We ran r2SCAN on a Ga atom (bonded to 4 O at 1.84 to 1.89 Å) (the higher in coupling of 2 such) in a-InGaO (In:Ga = 1:2) (quenched structure 4, no defects) (remark: such values missed their lab check; a learned potential made the glass) and found that its ⁷¹Ga quadrupolar coupling constant C_Q is 22.8 MHz and its asymmetry parameter η of the electric field gradient tensor is 0.73.